| compound | theory | remark | work of separation per unit area [J/m^2] |
|---|---|---|---|
| Fd-3m MgCu2(110) on F-43m SiGe(110) | r2SCAN+rVV10 | this method failed a lab check: work of separation | 2.53 |